Computed values

Formula, Symmetry, Theory, Result
tetragonal MnFePt2, "P4/mmm, #123", DFT (r2SCAN), mean Bader basin volume V_Bader of Mn 10.2 Å3; mean Bader basin volume V_Bader of Fe 10.1 Å3; mean Bader basin volume V_Bader of Pt 18.4 Å3
orthorhombic Hf3Cu4Si4, "Immm, #71", DFT (r2SCAN), mean Bader basin volume V_Bader of Hf 13.8 Å3; mean Bader basin volume V_Bader of Cu 12.9 Å3; mean Bader basin volume V_Bader of Si 16.7 Å3
rhombohedral SnS2, "R-3m, #166", r2SCAN+rVV10, valence-band hole effective mass within the ab plane 1.5 m_e; effective mass of holes in the c direction 0.56 m_e
hexagonal La4Au9Al13, "P-6m2, #187", DFT (r2SCAN), occupation n_3p per Al atom 2.3; normalized first moment of the occupied Al 3p projected density of states about E_F -3.61 eV
tetragonal Mg4Pt3Zn, "I4/mmm, #139", DFT (r2SCAN), occupation n_5d per Pt atom 9.4; normalized first moment of the occupied Pt 5d projected density of states about E_F -3.41 eV; occupation n_3d per Zn atom 10; normalized first moment of the occupied Zn 3d projected density of states about E_F -7.73 eV
tetragonal SrScPt2In, "I-4m2, #119", DFT (r2SCAN), N(E_F) including spin-orbit coupling 0.54 per eV per atom
tetragonal Ta6RuRh, "I4/mmm, #139", DFT (r2SCAN), electronic density of states at the Fermi level N(E_F) 0.54 per eV per atom
trigonal Ba3CaTc2N6, "P-3m1, #164", DFT (r2SCAN), density of states effective mass for electrons 2.8 m_e; electron effective density of states (Nc) at 300 K 1.2e+20 per cm³; spacing of the two lowest CBs 0.00 eV; m_h* 2.1 m_e; hole DOS effective mass 3.7 m_e; hole effective density of states (Nv) at 300 K 1.8e+20 per cm³
trigonal Na2CoAuH6, "P-3m1, #164", r2SCAN shifted to the HSE06 gap, "ordinary refractive index at 589 nm 2.00; n (E ∥ c, λ = 589 nm) 2.79"
orthorhombic LaCeTi2O6, "Pmn21, #31", r2SCAN+U, Ti NQCC (absolute value) 37.9 MHz; highest pure quadrupole resonance frequency of titanium 7.70 MHz
monoclinic YCoZn, "C2/m, #12", DFT (r2SCAN), bulk modulus B_0 85 GPa
orthorhombic Ca2PdSn, "Amm2, #38", DFT (r2SCAN), electronic density of states at the Fermi level N(E_F) 0.53 per eV per atom